- tetragonal InAlP2 in P-4m2, germanium substitutional on aluminum: r²SCAN (remark: this charge state isn't settled) closest germanium–phosphorus distance, charge state 0 2.44 Å, off-center displacement of Ge (charge state 0) 0.07 Å, closest germanium–phosphorus distance, charge state -1 2.51 Å, off-center displacement of Ge (charge state -1) 0.20 Å